Computed values

We ran optB88-vdW on In4NP3 (Pmm2) and found that its atomic volume is 24 Å³ per atom.

We ran r²SCANh on Mg3NbSbO8 (R3m) and found that its atomic volume is 12 Å³ per atom.

We ran DFT (PBEsol) on WZr3Si3Ge (Pm) and found that its atomic volume is 17 Å³ per atom.

When Mg2PdPt (P4/mmm) is calculated with DFT (PBEsol), the atomic volume is 15 Å³ per atom.

When Br2Cl4Rb2Ti (I4/mmm) (+2.4% biaxial strain in the (001) plane) is calculated with PET-OMat-S+D3(BJ) (machine-learned potential), the atomic volume is 29 Å³ per atom.

We ran DFT (r2SCAN) on Ge5S2Se3 (I4/mmm) and found that its atomic volume is 21 Å³ per atom.

When Pd2InAl (P4/mmm) is calculated with DFT-LDA, the atomic volume is 15 Å³ per atom.

When LaSc2N (R-3m) is calculated with MS-PBEl, the atomic volume is 21 Å³ per atom.

When AsB2P (P3m1) (1 + 1 superlattice) is calculated with DFT (r2SCAN), the atomic volume is 13 Å³ per atom.

We ran OFR2 on full-Heusler NbFe2Al (Fm-3m) and found that its atomic volume is 13 Å³ per atom.

When La2PSb (R-3m) is calculated with DFT (PBEsol), the atomic volume is 30 Å³ per atom.

We ran DFT (r2SCAN) on Li4SnSiS6 (Cm) and found that its atomic volume is 21 Å³ per atom.